Simulation summary

| Formula | Symmetry | System | Theory | Calculated smallest direct gap [eV] | observed |
|---|---|---|---|---|---|
| SnSe | - | 2D sheet, in-plane εxx = εyy = -2% | GGA-PBE | 0.710 | - |
| AlN | - | uniaxial strain ∥ [0001]: +2%, transverse dimensions constant | GGA-PBE | 3.970 | unstrained AlN (P63mc): band gap = 6.02 eV |
| rhombohedral CdPbSTe | R3m | using the CdHgSTe cell parameters | GGA-PBE | 1.800 | - |
| cubic RuSi | P2_13 | using the CoSi cell parameters | GGA-PBEsol | 0.274 | - |
| cubic ordered PbZr0.5Hf0.5O3 | Fm-3m | - | HSE06@PBE | 3.510 | - |
| tetragonal ordered SrHf0.5Zr0.5O3 | I4/m | ε_biax = +1.6% in the (001) plane | r²SCAN | 4.412 | - |
| orthorhombic ordered InP0.75As0.25 | Amm2 | - | HSE | 0.869 | - |
| nitratine (NaNO3) | R-3c | at 6 GPa | GLLB-SC | 5.821 | - |